DFT results

## MgCuPCl (I-4m2)
DFT (PBEsol) results
density of states within about 0.2 eV of the Fermi energy: 0.465 states/eV per atom